Relaxed structures from a DFT study of one Hf atom on free-standing monolayer 1H-MoSe2 with two neighbouring empty Se columns

They can include metastable forms and reference structures, such as a clean host or a free molecule. Learned potentials proposed many of the starting structures, and made any amorphous part.

A slab (HfMo27Se50), relaxed in r2SCAN+rVV10:
78
Lattice="14.8664 8.5831 0 -14.8664 8.5831 0 0 0 17" pbc="T T F"
Se 0.967 0.586 6.603
Se -2.415 4.32 6.599
Se -0.771 7.158 6.642
Se -9.002 10.02 6.632
Se 0.896 10.021 6.643
Se -0.862 12.884 6.581
Se 2.498 13.015 6.61
Se 0.786 4.117 6.653
Se 4.12 4.15 6.685
Se -5.745 4.304 6.667
Se 7.492 4.343 6.686
Se 2.529 7.081 6.671
Se -7.391 7.187 6.672
Se -4.093 7.172 6.652
Se 5.841 7.156 6.679
Se 9.22 7.231 6.711
Se -10.797 7.372 6.671
Se -2.431 10.022 6.651
Se 4.159 10.047 6.671
Se 10.953 10.049 6.688
Se -5.717 10.052 6.669
Se 7.498 10.053 6.676
Se -4.071 12.929 6.693
Se 5.776 12.959 6.682
Se -2.245 15.768 6.667
Mo 0.729 13.828 8.213
Mo -0.349 16.279 8.239
Mo 0.158 2.332 8.322
Mo -2.202 2.55 8.303
Mo 2.48 5.128 8.309
Mo -0.797 5.249 8.303
Mo 5.809 5.232 8.329
Mo -7.4 5.284 8.322
Mo -4.1 5.271 8.311
Mo 9.156 5.302 8.344
Mo -5.725 8.139 8.326
Mo -2.427 8.111 8.306
Mo 0.883 8.097 8.3
Mo 4.169 8.107 8.316
Mo 7.502 8.148 8.335
Mo -9.029 8.159 8.339
Mo 10.942 8.163 8.341
Mo -12.03 8.841 8.316
Mo -10.645 10.735 8.327
Mo -7.345 11.018 8.335
Mo -4.062 10.997 8.329
Mo -0.76 10.954 8.29
Mo 2.491 11.043 8.303
Mo 5.811 11.02 8.319
Mo 9.18 10.993 8.324
Mo -2.391 13.867 8.333
Mo 4.089 13.97 8.302
Se 2.518 7.084 9.942
Se 0.896 10.012 9.948
Se 5.76 12.961 9.947
Se 0.792 4.142 9.959
Se 4.106 4.156 9.96
Se -5.739 4.312 9.971
Se -2.406 4.323 10.008
Se 7.482 4.342 9.988
Se -7.381 7.178 9.988
Se -4.077 7.167 9.975
Se -0.767 7.158 9.961
Se 5.824 7.16 9.973
Se 9.211 7.235 9.969
Se -10.818 7.353 9.991
Se -9.009 10.025 10.035
Se -5.71 10.045 9.993
Se -2.412 10.008 9.963
Se 4.147 10.052 9.953
Se 7.492 10.067 9.975
Se 10.964 10.083 9.954
Se -0.807 12.829 10.038
Se -4.062 12.919 9.986
Se 2.441 13.072 9.975
Se -2.165 15.831 10.038
Se 0.925 0.598 10.091
Hf 0.412 15.162 10.419

A slab (HfMo27Se50, net moment 2 μB), relaxed in r2SCAN+rVV10:
78
Lattice="14.8664 8.5831 0 -14.8664 8.5831 0 0 0 17" pbc="T T F"
Se 0.779 0.537 6.708
Se -2.424 4.348 6.735
Se 4.132 4.328 6.687
Se -8.963 9.981 6.673
Se -2.216 15.77 6.739
Se 0.784 4.084 6.805
Se -5.766 4.318 6.783
Se 7.503 4.338 6.76
Se 2.503 7.103 6.8
Se -7.468 7.182 6.799
Se -4.108 7.186 6.768
Se -0.779 7.158 6.779
Se 5.85 7.195 6.766
Se 9.23 7.22 6.775
Se -10.917 7.282 6.779
Se -5.703 10.046 6.758
Se -2.404 10.034 6.769
Se 0.895 10.023 6.791
Se 4.159 10.041 6.785
Se 7.502 10.061 6.777
Se 10.959 10.065 6.782
Se -4.036 12.913 6.762
Se -0.737 12.925 6.751
Se 5.726 12.937 6.813
Se 2.436 12.982 6.807
Mo -10.481 11.03 8.309
Mo -2.237 2.559 8.428
Mo 2.503 5.13 8.414
Mo -7.442 5.27 8.439
Mo -4.123 5.293 8.43
Mo -0.795 5.253 8.442
Mo 5.804 5.267 8.392
Mo -12.661 7.949 8.431
Mo -5.762 8.145 8.424
Mo -2.44 8.126 8.432
Mo 0.864 8.103 8.438
Mo 4.177 8.111 8.428
Mo 7.524 8.142 8.418
Mo 10.945 8.149 8.411
Mo -9.131 8.189 8.442
Mo -7.367 10.995 8.394
Mo -4.055 11.002 8.42
Mo -0.758 10.981 8.436
Mo 5.81 10.992 8.44
Mo 9.179 10.996 8.426
Mo -5.687 13.874 8.407
Mo -2.37 13.856 8.426
Mo 0.775 13.948 8.447
Mo -0.376 16.205 8.412
Mo 0.089 2.293 8.466
Mo 2.518 11.002 8.457
Mo 4.058 13.946 8.464
Se 7.496 4.346 10.04
Se 9.231 7.215 10.045
Se 0.801 4.112 10.089
Se 4.134 4.231 10.072
Se -5.759 4.311 10.08
Se -2.432 4.343 10.129
Se 2.515 7.086 10.056
Se -7.446 7.192 10.068
Se -4.114 7.19 10.089
Se -0.786 7.164 10.096
Se 5.852 7.164 10.065
Se -2.419 10.037 10.088
Se 0.881 10.013 10.096
Se 4.172 10.02 10.098
Se 7.515 10.043 10.076
Se -8.991 10.053 10.134
Se -5.718 10.06 10.068
Se 10.959 10.056 10.06
Se -4.051 12.917 10.074
Se -0.75 12.912 10.111
Se 5.75 12.919 10.083
Se 2.433 12.963 10.119
Se -2.241 15.789 10.076
Se -10.835 7.259 10.215
Hf -11.723 9.721 10.221
Se 0.565 0.559 10.327

A slab (HfMo27Se50), relaxed in r2SCAN+rVV10:
78
Lattice="14.8664 8.5831 0 -14.8664 8.5831 0 0 0 17" pbc="T T F"
Se 0.788 4.095 6.646
Se -2.416 4.345 6.612
Se 4.147 4.318 6.575
Se -10.938 7.216 6.647
Se -4.11 7.191 6.645
Se -9.054 10.011 6.57
Se -5.73 10.044 6.642
Se 4.174 10.017 6.642
Se 2.525 12.918 6.61
Se 5.803 12.898 6.643
Se 0.888 0.525 6.682
Se -5.744 4.311 6.669
Se 2.504 7.098 6.671
Se -7.477 7.193 6.664
Se -0.786 7.162 6.655
Se 5.854 7.187 6.652
Se 9.218 7.212 6.704
Se 0.87 10.034 6.652
Se -2.408 10.059 6.653
Se 7.521 10.051 6.669
Se 10.912 10.051 6.723
Se -7.377 12.904 6.666
Se -4.018 12.931 6.686
Se -0.688 13.002 6.687
Se -2.314 15.818 6.705
Mo 0.184 2.358 8.326
Mo -2.309 2.565 8.336
Mo 2.502 5.129 8.296
Mo -0.795 5.244 8.325
Mo -7.425 5.269 8.303
Mo -4.094 5.291 8.312
Mo 5.789 5.274 8.293
Mo -12.761 7.546 8.328
Mo -5.77 8.139 8.297
Mo -2.443 8.135 8.306
Mo 0.86 8.113 8.302
Mo 4.179 8.107 8.3
Mo 7.511 8.141 8.323
Mo -9.17 8.187 8.289
Mo -7.407 10.955 8.291
Mo -4.07 10.993 8.309
Mo -0.751 11.014 8.317
Mo 2.528 10.973 8.301
Mo 5.822 10.986 8.306
Mo 9.154 11.011 8.344
Mo -10.521 11.087 8.271
Mo -5.704 13.864 8.325
Mo 4.148 13.851 8.305
Mo 1.065 13.963 8.32
Mo 10.878 8.139 8.39
Mo -2.352 13.895 8.353
Mo -0.71 16.683 8.412
Se 2.507 7.094 9.925
Se -7.484 7.204 9.926
Se -7.403 12.885 9.938
Se 0.801 4.138 9.975
Se 4.147 4.295 9.993
Se -5.764 4.357 9.967
Se -2.429 4.375 10.026
Se -10.897 7.204 9.966
Se -4.117 7.203 9.963
Se -0.783 7.179 9.963
Se 5.83 7.17 9.958
Se 9.152 7.182 9.988
Se -9.073 10.015 9.995
Se -5.749 10.037 9.954
Se 0.883 10.024 9.959
Se 4.168 10.013 9.96
Se 7.473 10.05 9.976
Se -2.413 10.05 9.965
Se -4.052 12.886 9.966
Se 2.54 12.907 10
Se 5.803 12.902 9.961
Se -0.655 12.968 9.977
Se -13.794 9.189 10.111
Se 10.826 10.091 10.065
Se -2.4 15.7 10.164
Hf -1.47 0.947 10.43

A slab (HfMo27Se50, net moment 2 μB), relaxed in r2SCAN+rVV10:
78
Lattice="14.8664 8.5831 0 -14.8664 8.5831 0 0 0 17" pbc="T T F"
Se 0.826 0.625 6.668
Se -10.728 7.249 6.75
Se -0.862 12.85 6.684
Se -2.341 15.749 6.695
Se -2.415 4.283 6.842
Se -4.123 7.154 6.84
Se -0.796 7.152 6.837
Se -2.486 10.005 6.809
Se 0.874 10.005 6.828
Se -4.135 12.893 6.815
Se 5.769 12.902 6.849
Se 2.434 12.967 6.78
Se 0.785 4.101 6.921
Se -5.757 4.29 6.86
Se 7.425 4.321 6.881
Se 2.504 7.078 6.875
Se 5.81 7.14 6.884
Se -7.429 7.188 6.856
Se 9.187 7.209 6.867
Se -5.811 10.044 6.858
Se 4.138 10.019 6.858
Se 7.501 10.028 6.862
Se -9.172 10.05 6.883
Se 10.984 10.07 6.88
Se 4.076 4.139 6.97
Mo -0.336 16.112 8.172
Mo -12.238 8.506 8.277
Mo -0.815 10.96 8.442
Mo -2.409 13.84 8.423
Mo 0.645 13.866 8.355
Mo -7.435 5.266 8.5
Mo -4.122 5.261 8.512
Mo -0.82 5.265 8.518
Mo 9.13 5.277 8.501
Mo -5.767 8.129 8.506
Mo -2.464 8.118 8.487
Mo 0.855 8.101 8.497
Mo 4.144 8.102 8.522
Mo 7.498 8.127 8.517
Mo 10.95 8.138 8.473
Mo -9.096 8.166 8.506
Mo -7.454 10.994 8.54
Mo -4.115 10.993 8.482
Mo 2.475 11.03 8.484
Mo 5.799 10.985 8.5
Mo 9.182 10.975 8.511
Mo 4.076 13.914 8.455
Mo 0.245 2.31 8.593
Mo -2.163 2.508 8.56
Mo 2.453 5.176 8.556
Mo 5.785 5.237 8.557
Mo -10.797 10.804 8.643
Se -2.05 15.833 10.01
Se -10.809 7.228 10.121
Se 9.239 7.21 10.127
Se -2.455 10.036 10.129
Se 0.842 10.038 10.12
Se 10.976 10.029 10.141
Se 4.126 10.052 10.148
Se -4.063 12.924 10.125
Se -0.826 12.891 10.105
Se 5.735 12.917 10.122
Se 2.365 13.067 10.135
Se 0.735 4.231 10.202
Se 4.109 4.242 10.218
Se -5.767 4.294 10.157
Se -2.433 4.32 10.218
Se 7.474 4.333 10.183
Se 2.485 7.129 10.177
Se -7.427 7.175 10.156
Se -4.111 7.172 10.16
Se -0.811 7.188 10.158
Se 5.823 7.175 10.179
Se -9.09 10.03 10.245
Se -5.757 10.046 10.159
Se 7.494 10.042 10.158
Hf 1.393 15.949 10.244
Se 2.014 1.38 10.332

A slab (HfMo27Se50, net moment 2 μB), relaxed in r2SCAN+rVV10:
78
Lattice="14.8664 8.5831 0 -14.8664 8.5831 0 0 0 17" pbc="T T F"
Se -13.956 9.048 6.572
Se -2.501 4.385 6.797
Se 0.823 4.155 6.889
Se -5.808 4.322 6.895
Se -4.162 7.244 6.919
Se -0.82 7.181 6.912
Se 0.833 10.012 6.944
Se 4.123 9.991 6.94
Se 7.446 10.002 6.919
Se 10.813 10.034 6.852
Se 5.743 12.897 6.919
Se 2.42 12.952 6.907
Se -2.228 15.808 6.863
Se 4.072 4.175 7.041
Se 7.445 4.319 7.024
Se 2.488 7.068 6.981
Se 5.799 7.115 6.991
Se -7.501 7.225 6.955
Se 9.2 7.191 6.981
Se -10.899 7.265 6.967
Se -5.803 10.091 6.99
Se -2.469 10.081 6.951
Se -4.047 12.953 7
Se -0.754 12.96 6.954
Se -9.225 10.069 7.071
Mo 1.229 2.131 8.353
Mo -0.3 16.371 8.402
Mo -2.467 2.521 8.469
Mo -0.893 5.225 8.516
Mo -4.142 5.293 8.52
Mo 9.131 10.974 8.533
Mo 2.427 5.141 8.643
Mo -7.46 5.274 8.563
Mo 9.152 5.294 8.646
Mo -12.654 7.943 8.621
Mo -9.166 8.132 8.645
Mo -2.472 8.147 8.58
Mo 0.835 8.09 8.594
Mo 4.133 8.087 8.62
Mo 7.49 8.125 8.608
Mo -5.809 8.154 8.606
Mo 10.957 8.193 8.557
Mo -4.095 11.027 8.636
Mo -0.793 11.005 8.607
Mo 2.472 10.99 8.582
Mo 5.787 10.973 8.573
Mo 4.064 13.866 8.565
Mo -2.339 13.955 8.619
Mo 0.842 13.991 8.577
Mo 5.771 5.227 8.678
Mo -7.45 11.003 8.679
Mo 3.975 2.338 8.784
Se 0.659 4.007 10.144
Hf -0.518 1.37 10.165
Se -5.776 4.311 10.186
Se -2.496 4.319 10.193
Se -0.831 7.12 10.211
Se -4.135 7.173 10.223
Se 9.246 7.25 10.229
Se 12.816 7.428 10.239
Se 0.849 10.012 10.245
Se 4.131 10.032 10.242
Se 7.482 10.052 10.225
Se 10.894 10.09 10.194
Se 2.432 12.949 10.234
Se 5.751 12.895 10.208
Se 7.473 4.337 10.316
Se -10.867 7.12 10.269
Se 2.455 7.099 10.263
Se -7.466 7.162 10.252
Se 5.817 7.179 10.281
Se -9.123 10.01 10.344
Se -5.761 10.047 10.29
Se -2.441 10.041 10.267
Se -4.022 12.97 10.279
Se -0.717 12.977 10.266
Se 4.086 4.26 10.358
Se -12.599 9.729 10.428

A slab (HfMo27Se50, net moment 2 μB), relaxed in r2SCAN+rVV10:
78
Lattice="14.8664 8.5831 0 -14.8664 8.5831 0 0 0 17" pbc="T T F"
Se -2.427 4.599 6.69
Se 0.75 0.53 6.844
Se 0.755 4.273 6.792
Se 9.148 7.143 6.789
Se -7.446 7.178 6.846
Se -4.15 7.255 6.834
Se -0.767 7.291 6.826
Se -9.089 10.007 6.804
Se -2.467 10.028 6.834
Se 0.925 10.026 6.843
Se 4.213 10.028 6.845
Se -5.787 10.052 6.83
Se -0.808 12.761 6.772
Se -4.11 12.866 6.842
Se 2.505 12.95 6.817
Se -2.181 15.616 6.849
Se 4.075 4.155 6.863
Se -5.728 4.318 6.853
Se 7.439 4.308 6.851
Se 2.537 7.112 6.864
Se 5.838 7.146 6.858
Se -10.892 7.362 6.853
Se 7.578 10.05 6.874
Se 11.129 10.018 6.915
Se 5.767 12.944 6.877
Mo 0.171 2.602 8.498
Mo -2.28 3.028 8.501
Mo 2.462 5.168 8.5
Mo 5.775 5.216 8.502
Mo -7.404 5.277 8.501
Mo 9.118 5.266 8.502
Mo -4.132 5.38 8.501
Mo -0.797 5.43 8.501
Mo 10.761 7.938 8.503
Mo -9.103 8.145 8.501
Mo 0.902 8.144 8.501
Mo 4.192 8.109 8.501
Mo 7.537 8.101 8.502
Mo -5.798 8.17 8.501
Mo -2.466 8.163 8.501
Mo -12.13 8.842 8.501
Hf 13.208 9.111 8.503
Mo -10.729 10.741 8.501
Mo -0.78 10.9 8.502
Mo -7.415 10.995 8.502
Mo -4.124 10.974 8.502
Mo 2.559 10.999 8.502
Mo 5.853 10.993 8.502
Mo 9.272 11.008 8.501
Mo -2.403 13.696 8.503
Mo 0.742 13.658 8.502
Mo 4.058 13.949 8.502
Mo -0.059 15.729 8.501
Se 4.073 4.155 10.139
Se -5.727 4.319 10.149
Se 2.537 7.111 10.138
Se 5.838 7.146 10.145
Se -10.892 7.362 10.149
Se 11.13 10.019 10.088
Se 7.578 10.05 10.129
Se 5.768 12.944 10.126
Se 0.75 0.53 10.155
Se 0.755 4.27 10.207
Se 7.438 4.308 10.153
Se 9.147 7.144 10.216
Se -7.446 7.178 10.157
Se -4.15 7.254 10.168
Se -0.766 7.29 10.176
Se -9.089 10.007 10.199
Se -2.467 10.027 10.17
Se 0.925 10.025 10.16
Se 4.213 10.028 10.158
Se -5.787 10.052 10.173
Se -0.808 12.759 10.233
Se -4.111 12.865 10.163
Se 2.506 12.949 10.187
Se -2.181 15.616 10.157
Se -2.427 4.6 10.31

A slab (HfMo27Se50, net moment 2 μB), relaxed in r2SCAN+rVV10:
78
Lattice="14.8664 8.5831 0 -14.8664 8.5831 0 0 0 17" pbc="T T F"
Se 1.103 0.74 6.701
Se 0.702 4.323 6.737
Se -10.808 7.092 6.733
Se -2.47 4.4 6.794
Se -7.481 7.195 6.847
Se -4.155 7.236 6.84
Se -0.842 7.264 6.823
Se -5.81 10.089 6.849
Se -2.457 10.114 6.839
Se 2.552 12.811 6.813
Se 5.836 12.839 6.843
Se -0.728 13.018 6.753
Se 4.042 4.184 6.892
Se -5.757 4.324 6.851
Se 7.439 4.325 6.87
Se 2.48 7.123 6.863
Se 5.812 7.132 6.874
Se 9.203 7.236 6.898
Se 12.606 7.346 6.883
Se -9.246 10.027 6.885
Se 0.874 10.038 6.854
Se 4.182 9.976 6.866
Se 7.521 10.016 6.867
Se 10.947 10.12 6.886
Se -4.052 12.984 6.866
Mo 0.28 15.499 6.9
Mo 0.221 2.601 8.411
Mo -12.536 7.663 8.367
Mo 3.912 2.285 8.528
Mo -2.231 2.641 8.506
Mo 2.409 5.187 8.5
Mo 5.748 5.213 8.514
Mo -7.422 5.268 8.497
Mo -4.142 5.329 8.501
Mo 9.139 5.303 8.516
Mo -0.865 5.369 8.481
Mo -9.204 8.105 8.483
Mo 0.826 8.136 8.501
Mo 4.149 8.074 8.52
Mo 7.489 8.116 8.526
Mo -5.816 8.175 8.493
Mo -2.488 8.203 8.491
Mo 10.906 8.217 8.548
Mo 2.535 10.944 8.53
Mo 5.842 10.944 8.517
Mo -7.497 10.988 8.501
Mo 9.177 11.009 8.518
Mo -4.113 11.055 8.495
Mo -0.762 11.052 8.486
Mo 1.055 13.798 8.503
Mo 4.156 13.79 8.48
Mo -2.332 13.945 8.499
Hf 14.307 8.425 8.8
Se 1.732 1.059 9.93
Se 4.026 4.195 10.141
Se -7.497 7.202 10.133
Se -9.246 10.008 10.129
Se -5.804 10.083 10.144
Se -2.446 10.116 10.142
Se -4.036 12.965 10.139
Se -5.761 4.338 10.16
Se 0.688 4.255 10.177
Se 7.436 4.31 10.155
Se -2.454 4.411 10.203
Se -10.883 7.099 10.151
Se 2.46 7.112 10.153
Se 5.806 7.123 10.17
Se -4.154 7.244 10.152
Se -0.848 7.249 10.16
Se 9.187 7.222 10.163
Se 0.841 10.044 10.161
Se 4.186 9.979 10.181
Se 7.518 10.026 10.177
Se 10.955 10.133 10.161
Se 2.61 12.862 10.249
Se 5.822 12.872 10.151
Se -0.688 12.98 10.151
Se 12.525 7.232 10.299

A slab (HfMo27Se50, net moment 2 μB), relaxed in r2SCAN+rVV10:
78
Lattice="14.8664 8.5831 0 -14.8664 8.5831 0 0 0 17" pbc="T T F"
Se -2.605 15.629 6.568
Se 0.734 4.369 6.841
Se -2.462 4.651 6.775
Se 9.002 7.122 6.814
Se -4.198 12.838 6.838
Se -0.657 13.036 6.844
Se -5.736 4.371 6.947
Se -4.187 7.313 6.941
Se -0.803 7.358 6.911
Se -14.138 8.952 6.877
Se -2.446 10.133 6.926
Se 0.939 10.062 6.945
Se 11.025 10.135 6.851
Se 2.694 12.758 6.889
Se 4.051 4.191 7.019
Se 7.369 4.268 6.96
Se -10.907 7.127 6.966
Se 2.511 7.138 6.976
Se 5.791 7.121 6.968
Se -7.528 7.206 7.008
Se -9.262 10.015 7.042
Se 4.246 9.959 6.975
Se 7.563 10.029 6.96
Se -5.854 10.061 6.959
Se 5.87 12.859 6.978
Mo -0.227 15.373 7.856
Hf 13.17 9.107 8.061
Mo 10.685 7.994 8.409
Mo -2.524 13.794 8.423
Mo 0.22 2.68 8.488
Mo 9.092 5.259 8.55
Mo -2.288 3.033 8.552
Mo 2.432 5.214 8.622
Mo 5.746 5.224 8.628
Mo -7.391 5.262 8.631
Mo -4.132 5.418 8.596
Mo -0.839 5.479 8.566
Mo -12.675 7.507 8.603
Mo 4.182 8.075 8.637
Mo 7.503 8.083 8.59
Mo -5.837 8.192 8.626
Mo -2.484 8.242 8.584
Mo 0.865 8.181 8.603
Mo 2.614 10.914 8.644
Mo 5.893 10.94 8.629
Mo -7.506 10.971 8.633
Mo -4.142 11.04 8.58
Mo -0.727 11.028 8.569
Mo 9.263 11.021 8.558
Mo 1.246 13.646 8.635
Mo 4.203 13.774 8.645
Mo 3.989 2.358 8.737
Mo -9.224 8.119 8.671
Se 1.965 1.239 9.846
Se -1.982 15.819 9.85
Se 11.151 9.998 10.012
Se -0.722 12.981 10.13
Se -5.687 4.313 10.248
Se 9.195 7.155 10.227
Se 7.632 10.018 10.231
Se -2.431 10.146 10.227
Se -4.08 12.958 10.214
Se 0.679 4.305 10.267
Se 4.066 4.273 10.306
Se 7.441 4.313 10.252
Se -10.922 7.105 10.33
Se 2.478 7.14 10.27
Se 5.846 7.135 10.276
Se -7.489 7.19 10.283
Se -4.149 7.303 10.266
Se -0.819 7.33 10.259
Se -9.191 10.025 10.319
Se 4.258 9.96 10.305
Se -5.801 10.092 10.271
Se 0.876 10.064 10.264
Se 5.886 12.845 10.298
Se -2.435 4.592 10.38
Se 2.67 12.797 10.432

A slab (HfMo27Se50), relaxed in r2SCAN+rVV10:
78
Lattice="14.8664 8.5831 0 -14.8664 8.5831 0 0 0 17" pbc="T T F"
Hf -1.254 1.205 6.638
Se -13.503 9.333 6.802
Se 0.723 4.253 6.907
Se -10.842 7.077 6.918
Se 10.871 10.069 6.921
Se 2.513 12.863 6.944
Se -2.127 15.887 6.934
Se 4.042 4.165 7.028
Se -5.771 4.327 6.988
Se -2.472 4.344 6.956
Se 2.476 7.099 6.994
Se 5.818 7.113 6.989
Se -7.496 7.185 6.998
Se -4.155 7.209 6.992
Se -0.843 7.207 6.986
Se 9.225 7.189 6.988
Se -9.252 10.009 7.034
Se 0.845 10.017 6.982
Se 4.157 9.974 6.979
Se 7.495 9.999 6.975
Se -5.807 10.061 7
Se -2.458 10.083 6.984
Se 5.822 12.834 6.965
Se -7.418 12.88 6.999
Se -4.009 12.957 7.005
Se -0.661 12.986 6.985
Mo 0.386 2.456 8.579
Mo -7.439 5.248 8.636
Mo 2.406 5.16 8.634
Mo 5.758 5.2 8.637
Mo -4.129 5.293 8.648
Mo -0.855 5.281 8.631
Mo -12.614 7.553 8.574
Mo -9.203 8.097 8.642
Mo -5.821 8.145 8.645
Mo 0.831 8.111 8.639
Mo 4.154 8.065 8.634
Mo 7.515 8.095 8.627
Mo -2.489 8.17 8.644
Mo 10.942 8.189 8.607
Mo 14.487 8.376 8.619
Mo 2.506 10.941 8.635
Mo 5.828 10.933 8.629
Mo -7.495 10.972 8.644
Mo -4.104 11.031 8.64
Mo -0.775 11.023 8.634
Mo 9.156 10.986 8.624
Mo 4.161 13.764 8.62
Mo -5.705 13.867 8.631
Mo -2.282 13.948 8.631
Mo 1.07 13.962 8.63
Mo 3.904 2.265 8.678
Mo -2.374 2.542 8.674
Se -13.011 9.601 10.096
Se -2.101 15.95 10.218
Se 0.708 4.212 10.316
Se 4.044 4.178 10.277
Se -5.771 4.301 10.287
Se 7.452 4.306 10.279
Se -10.889 7.077 10.304
Se 2.476 7.096 10.278
Se 5.826 7.12 10.279
Se -7.502 7.174 10.287
Se -4.155 7.212 10.299
Se -0.835 7.198 10.292
Se 9.248 7.206 10.254
Se -9.237 9.996 10.283
Se 0.845 10.024 10.292
Se 4.163 9.976 10.288
Se 7.508 10.001 10.28
Se -5.803 10.067 10.289
Se -2.453 10.089 10.297
Se 10.876 10.051 10.292
Se 5.811 12.836 10.293
Se 2.519 12.876 10.321
Se -4 12.974 10.264
Se -0.664 13.009 10.28
Se -2.458 4.381 10.362

A slab (HfMo27Se50, net moment 2 μB), relaxed in r2SCAN+rVV10:
78
Lattice="14.8664 8.5831 0 -14.8664 8.5831 0 0 0 17" pbc="T T F"
Se 12.524 7.233 6.701
Se 0.705 4.193 6.849
Se -5.749 4.291 6.84
Se -2.423 4.414 6.752
Se -10.839 7.053 6.824
Se -7.479 7.159 6.847
Se -4.133 7.22 6.82
Se -0.808 7.191 6.849
Se 4.195 9.948 6.848
Se 0.876 10.01 6.841
Se -5.796 10.051 6.831
Se -2.425 10.083 6.824
Se 10.896 10.082 6.849
Se 2.592 12.837 6.797
Se 5.853 12.808 6.84
Se -7.417 12.869 6.846
Se -4.02 12.931 6.838
Se -0.615 13.005 6.84
Se 4.043 4.156 6.872
Se 2.488 7.074 6.868
Se 5.829 7.099 6.857
Se 9.209 7.19 6.861
Se -9.221 9.973 6.86
Se 7.536 9.991 6.859
Se -13.084 9.554 7.07
Hf -0.418 16.761 8.2
Mo -2.39 2.599 8.497
Mo 2.416 5.144 8.517
Mo -7.409 5.232 8.499
Mo 5.766 5.181 8.5
Mo -4.122 5.309 8.47
Mo -0.847 5.288 8.52
Mo 4.17 8.043 8.507
Mo -9.171 8.077 8.5
Mo -5.8 8.141 8.481
Mo 0.851 8.106 8.503
Mo 7.516 8.078 8.505
Mo -2.469 8.172 8.483
Mo 10.909 8.175 8.502
Mo -10.933 10.829 8.472
Mo 2.543 10.916 8.499
Mo 5.859 10.912 8.509
Mo -7.479 10.956 8.486
Mo -4.094 11.013 8.475
Mo -0.745 11.028 8.483
Mo 9.189 10.982 8.514
Mo 4.216 13.734 8.519
Mo -5.706 13.848 8.485
Mo -2.299 13.921 8.452
Mo 1.17 13.915 8.494
Mo 0.368 2.48 8.633
Mo -12.505 7.475 8.589
Mo -1.305 1.078 10.1
Se 4.059 4.147 10.116
Se -5.737 4.323 10.146
Se -7.458 7.171 10.137
Se -4.137 7.218 10.134
Se 9.217 7.166 10.134
Se -9.223 9.993 10.109
Se 0.865 10.02 10.149
Se -5.785 10.052 10.127
Se -2.433 10.09 10.133
Se -7.402 12.864 10.13
Se -3.999 12.936 10.103
Se -0.631 13.005 10.115
Se -2.203 15.829 10.118
Se -2.497 4.389 10.187
Se 2.49 7.091 10.153
Se 5.831 7.091 10.151
Se -0.83 7.219 10.157
Se 4.188 9.951 10.16
Se 7.529 9.983 10.162
Se 10.909 10.028 10.247
Se 2.574 12.829 10.206
Se 5.869 12.806 10.177
Se 0.737 4.262 10.267
Se -10.773 7.031 10.263
Se -13.675 9.169 10.299

A slab (HfMo27Se50), relaxed in r2SCAN+rVV10:
78
Lattice="14.8664 8.5831 0 -14.8664 8.5831 0 0 0 17" pbc="T T F"
Se 12.393 7.22 6.688
Se -2.449 4.228 6.928
Se 0.694 4.176 6.856
Se 4.043 4.15 6.933
Se -5.761 4.287 6.93
Se -10.814 7.082 6.901
Se 2.457 7.08 6.915
Se 5.784 7.096 6.927
Se -7.465 7.152 6.937
Se -4.132 7.157 6.927
Se -0.843 7.154 6.912
Se 9.149 7.183 6.932
Se -12.845 9.722 6.931
Se -9.206 9.972 6.946
Se -5.796 10.032 6.93
Se 0.846 10.021 6.909
Se 4.148 9.975 6.925
Se 7.488 9.989 6.927
Se -2.448 10.071 6.908
Se 5.817 12.831 6.928
Se -7.438 12.856 6.927
Se -4.051 12.936 6.924
Se 2.519 12.886 6.903
Se -0.668 13.065 6.884
Se 10.905 10.076 6.958
Hf 0.02 16.434 7.115
Mo -0.77 11.05 8.542
Mo -2.341 13.971 8.523
Mo -2.234 2.405 8.624
Mo 0.402 2.384 8.601
Mo 2.395 5.133 8.552
Mo -7.421 5.231 8.587
Mo -4.115 5.237 8.585
Mo -0.847 5.236 8.578
Mo 5.737 5.171 8.569
Mo -12.494 7.676 8.635
Mo -9.165 8.068 8.587
Mo -5.792 8.116 8.58
Mo -2.472 8.143 8.567
Mo 0.818 8.094 8.56
Mo 4.122 8.051 8.569
Mo 7.464 8.078 8.577
Mo 10.853 8.169 8.568
Mo -10.949 10.807 8.552
Mo -7.487 10.947 8.576
Mo 5.817 10.922 8.583
Mo -4.102 11.015 8.563
Mo 2.497 10.959 8.576
Mo 9.142 10.97 8.586
Mo -5.742 13.846 8.565
Mo 4.159 13.78 8.59
Mo 1.054 14.002 8.564
Mo 14.56 8.581 9.455
Se 4.022 4.146 10.184
Se -5.76 4.286 10.243
Se 2.451 7.074 10.203
Se 5.778 7.091 10.217
Se -7.456 7.158 10.233
Se -4.121 7.171 10.228
Se -0.836 7.169 10.224
Se 9.166 7.176 10.209
Se 12.546 7.297 10.249
Se -9.227 9.985 10.202
Se -5.784 10.044 10.217
Se 0.825 10.025 10.207
Se 4.139 9.966 10.228
Se 7.485 9.98 10.238
Se 10.875 10.042 10.224
Se -2.433 10.086 10.205
Se 5.819 12.823 10.244
Se -7.433 12.863 10.215
Se -4.019 12.96 10.181
Se -0.691 13.038 10.173
Se 0.734 4.194 10.26
Se -2.445 4.253 10.263
Se -10.794 7.067 10.312
Se -13.001 9.612 10.288
Se 2.499 12.893 10.268
